Computed values

1T-TiTe2 [P-3m1, trigonal] by BLYP (remark: it relaxed far from the starting structure) => unit-cell parameter a 3.905 angstrom, lattice parameter c 13.143 angstrom [measured: a = 3.76, c = 6.52 Å (CdI2 type)]